CaPd2GaGe (P4/nmm, #129), (100) surface, 8.3 Å thick layer | DFT (r2SCAN) | mean distance to the closest neighbouring atom 2.598 Å | slab thickness between the outermost nuclei 6.602 Å | smallest interatomic separation 2.427 Å
Cs2TlMnCl6 (Fm-3m, #225), (110) surface, 14.9 Å thick layer | DFT (r2SCAN) | mean distance to the closest neighbouring atom 2.685 Å | slab thickness between the outermost nuclei 14.28 Å | smallest interatomic separation 2.271 Å
ordered Cs0.75Na0.25Te (Immm, #71), (010) surface, 9.7 Å thick layer | DFT (r2SCAN) | mean distance to the closest neighbouring atom 3.202 Å | slab thickness between the outermost nuclei 9.244 Å | smallest interatomic separation 2.746 Å
Ag2CuAl4 (Imm2, #44), (010) surface, 5.8 Å thick layer | DFT (r2SCAN) (remark: doubtful: the cell's symmetry or starting geometry may have kept it from a lower structure) | mean distance to the closest neighbouring atom 2.654 Å | slab thickness between the outermost nuclei 4.255 Å | smallest interatomic separation 2.511 Å
Ta2SnSe4 (Imm2, #44), (100) surface, 3.4 Å thick layer | DFT (r2SCAN) | mean distance to the closest neighbouring atom 2.583 Å | slab thickness between the outermost nuclei 2.089 Å | smallest interatomic separation 2.531 Å
Ti5VRh6 (Immm), (001) surface, 6.0 Å film | DFT (r2SCAN) | mean distance to the closest neighbouring atom 2.574 Å | slab thickness between the outermost nuclei 4.406 Å | smallest interatomic separation 2.521 Å
ordered Cd0.8Hg0.2S0.8Se0.2 (Imm2, #44), (010) surface, 4.2 Å thick layer | hybrid DFT (HSE06) | mean distance to the closest neighbouring atom 2.472 Å | slab thickness between the outermost nuclei 3.103 Å | smallest interatomic separation 2.454 Å
Pt2CuGa (I4/mmm, #139), (100) surface, 7.9 Å thick layer | DFT (r2SCAN) | mean distance to the closest neighbouring atom 2.599 Å | slab thickness between the outermost nuclei 6.226 Å | smallest interatomic separation 2.570 Å
lanthanum antimonide (LaSb), slab cut parallel to the (110) plane, about 15 Å thick, with gadolinium in place of the outermost lanthanum | DFT-PBEsol | mean distance to the closest neighbouring atom 3.292 Å | z_max − z_min of the atomic positions 11.79 Å | nearest-neighbour distance from a substitution site to the rest of the slab 3.157 Å
BaSr2Zn, (110) film, about 8 Å thick (on the ordered crystal's own axes), with K for the outermost Ba | DFT-PBEsol | mean distance to the closest neighbouring atom 3.535 Å | z_max − z_min of the atomic positions 7.031 Å | nearest-neighbour distance from a substitution site to the rest of the slab 4.436 Å
ErZn, (110) film, about 7 Å thick, with La for the outermost Er | DFT-PBEsol | mean distance to the closest neighbouring atom 3.002 Å | z_max − z_min of the atomic positions 5.233 Å | nearest-neighbour distance from a substitution site to the rest of the slab 3.045 Å
Mo4Se7S (R3m), sheet, 2 layers | HSE06+D3 | mean distance to the closest neighbouring atom 2.464 Å | z_max − z_min of the atomic positions 9.902 Å | average layer spacing d_avg 6.554 Å